First-principles data

Q: What does HSE06 on r²SCAN geometries give for an O atom (bonded to 1 In, 2 Ga and 1 Zn; 3.75 Å from the defect) at interstitial H (charge -1; as a hydroxyl; nearest metals In at 2.3 Å, Ga at 2.5 Å, In at 2.5 Å, Ga at 2.8 Å and Zn at 3.0 Å) in melt-quenched amorphous InGaZnO4 (quench rate 3 K/ps) (remark: such values missed their lab check; a learned potential made the glass; metals trap two of the electrons, and in HSE06 such forms are almost never as stable as charge +1)?
A: The nuclear quadrupole coupling constant C_Q of ¹⁷O is 4.81 MHz.